Crystal & System & Method & Remark & log10(sr) at 300 °C, with sr the reactive sticking coefficient without blocking by the layer \\
\hline
Si2H6* → 2 SiH3* on acac-precovered Ru(0001) (2.5 acac/nm²) & 1.59 nm² cell, acac: acetylacetonate & harmonic transition-state theory on RPBE//rev-vdW-DF2 & any barrier to entering the layer is left out & 0.0 \\
the reaction SiH4* → SiH3* + H* on Mo(110) precovered with 6.2 I per nm² & 1.12 nm² cell & harmonic transition-state theory on r2SCAN+rVV10//rev-vdW-DF2 & the same calculation in rev-vdW-DF2 missed its lab check on clean surfaces' barriers; any barrier to entering the layer is left out; the saddle is mainly another motion than the bond's breaking & -1.7 \\